Computed values

We ran DFT (PBEsol) on Ag diffusion along the coincidence interface of Cu(111) with Al-terminated α-Al2O3(0001) (matched at 13:4 surface cells, rotated by 13.9°, Al2O3 strained by -4.2% and -4.2%) (remark: the same calculation in r2SCAN missed its lab check; an idealized interface; metastable, as the host can rebuild around the defect; the cell's two interfaces act on each other across the thin layer) and found that its migration energy of the Ag interstitial or interstitialcy along [-101] is 1.44 eV and its migration energy of the Ag interstitial or interstitialcy along [1-21] is 1.44 eV.